Q: What does PET-MAD-S 1.6 (machine-learned potential) give for Cd₂InNaS₂Se₂ (Fmm2)?
A: The formation enthalpy is -0.91 eV per atom.

Q: What does RS-DDH give for I₆LuSb (C2) (+2% biaxial strain in the (001) plane)?
A: The theoretical Eg is 3.51 eV.